DFT results

| Formula | Space group | Case | Method | Remark | Result |
|---|---|---|---|---|---|
| rhombohedral Bi$_2$GaLaO$_6$ | #146 | lattice fixed to that of Bi$_2$LaAlO$_6$ | HSE06 | - | mean distance to the nearest neighbour 2.102 Å; mean distance from the Ga site to its 6 nearest neighbours 2.040 Å |
| Ru3CoAl4 | I4/mmm | +1.5% biaxial strain in the (110) plane, other dimensions held | r2SCAN | - | mean distance to the nearest neighbour 2.570 Å; shortest distance from Al to its first shell of neighbours 2.563 Å; longest distance from Al to its first shell of neighbours 3.057 Å |
| tetragonal CoLa$_5$Sn | #123 | (001) biaxial strain, ε$_∥$ = -3.6%, ε$_⊥$ = 0 | r2SCAN | - | mean distance to the nearest neighbour 3.042 Å; shortest distance from Co to its first shell of neighbours 2.895 Å; longest distance from Co to its first shell of neighbours 2.895 Å |
| C3H5N9 | P-1 | +3% biaxial strain in the (001) plane, other dimensions held | HSE06+D3 | - | mean distance to the nearest neighbour 1.185 Å; shortest distance from N to its first shell of neighbours 1.015 Å; longest distance from N to its first shell of neighbours 1.440 Å |
| InGa3P4 | P-4m2 | on the lattice of InAl3P4 | r2SCAN | - | mean distance to the nearest neighbour 2.396 Å; mean distance from the Ga site to its 4 nearest neighbours 2.380 Å |
| hexagonal NiPW | #189 | -3.6% strain along [0001], no Poisson relaxation | r2SCAN | - | mean distance to the nearest neighbour 2.285 Å; shortest distance from W to its first shell of neighbours 2.398 Å; longest distance from W to its first shell of neighbours 3.021 Å |
| Sb2STe2 | P2/m | +2% uniaxial strain along [010], other dimensions held | HSE06+D3 | - | mean distance to the nearest neighbour 2.801 Å; shortest distance from Sb to its first shell of neighbours 2.605 Å; longest distance from Sb to its first shell of neighbours 3.231 Å |
| trigonal Ce$_2$O$_6$Zr | #164 | - | PBEsol | doubtful | mean distance to the nearest neighbour 2.241 Å |
| Al5S6 | C2/m | on the lattice of Sc5S6 | r2SCAN | - | mean distance to the nearest neighbour 2.465 Å; mean distance from the Al site to its 6 nearest neighbours 2.573 Å |
| cubic Laves phase Al$_2$U | - | +2.4% strain along [001], no Poisson relaxation | PBEsol | - | mean distance to the nearest neighbour 2.849 Å; shortest distance from Al to its first shell of neighbours 2.692 Å; longest distance from Al to its first shell of neighbours 2.724 Å |
| orthorhombic As$_2$FeV | #26 | moments aligned ↑↑↓↓ | PBEsol | - | mean distance to the nearest neighbour 2.370 Å |
| orthorhombic Al$_3$Au$_2$HfPtZr$_2$ | #38 | (001) biaxial strain, ε$_∥$ = -4.5%, ε$_⊥$ = 0 | r2SCAN | - | mean distance to the nearest neighbour 2.592 Å; shortest distance from Zr to its first shell of neighbours 2.734 Å; longest distance from Zr to its first shell of neighbours 3.531 Å |